Computed values

ωB97M-V//ωB97X-D3(BJ) gives gaseous AuMe(PF3) (name: methyl(trifluorophosphine)gold) a P 3p character of the excess-electron orbital in the relaxed anion of 60 %, a F 2p character of the excess-electron orbital in the relaxed anion of 22 %, a C 2p character of the excess-electron orbital in the relaxed anion of 5 %, a P 3s character of the excess-electron orbital in the relaxed anion of 5 % and an RMS radius of the excess-electron orbital in the relaxed anion of 1.9 angstrom.

ωB97M-V//ωB97X-D3(BJ) predicts that gaseous PO(OH) (name: hydroxooxophosphorus) has a P 3p character of the excess-electron orbital in the relaxed anion of 67 %, an O 2p character of the excess-electron orbital in the relaxed anion of 26 %, an added-electron orbital character not attributable to occupied free-atom shells (geometry-optimized anion) of 7 % and an RMS radius of the excess-electron orbital in the relaxed anion of 1.8 angstrom.